Simulation summary

When an F atom (bonded to Hf of the surface; F-surface Hf 1.99 Å) of reacted NF3 (split into NO (with O from the slab, on O) and 3 × F (on Hf)) on hydroxylated m-HfO$_{2}$(001) at a bridging OH coverage of 7.6 nm⁻² (coverage 0.95 per nm²) is calculated with r²SCAN on r²SCAN+rVV10 geometries (remark: other products may be lower), the atoms-in-molecules (AIM) charge on F in the ground state is -0.74 e, the Bader charge of F with the core hole (hole charge included) is 0.01 e and the core-hole-induced increase in the adsorbate's Bader electron count (overestimates CT) is 0.26.